Simulation summary

## C_Si + F near the 4H-SiC/SiO₂ interface (polar faces), interface 1 (SiO₂ on the silicon face, (0001), of 4H-SiC), 5.8 Å into the 4H-SiC
r²SCAN results
remark: one site in one model; shallow levels aren't counted; includes a wider rearrangement of the stack
equilibrium defect charge at E_F − E_V = 0, referenced to the 4H-SiC valence band: 3 e
equilibrium charge state at E_F = E_C in 4H-SiC: -1 e